Calculated properties

Na2TlGaF6 (space group R3) by r2SCAN → valence-band hole effective mass within the ab plane 5.4 m_0, hole effective mass along the c axis 7.6 m_0